Calculated properties

| crystal | system | functional | Hirshfeld spin population on the acetylacetonato ligand |
|---|---|---|---|
| gaseous ZrCl3(acac)⁻ | doublet, anion of: (acetylacetonato)trichlorozirconium | ωB97X-D3(BJ) | 0.89 |
| gaseous SiF3(acac)⁻ | doublet, anion of: (acetylacetonato)trifluorosilane | ωB97X-D3(BJ) | 0.98 |
| gaseous HfCl3(acac)⁻ | doublet, anion of: (acetylacetonato)trichlorohafnium | ωB97X-D3(BJ) | 0.91 |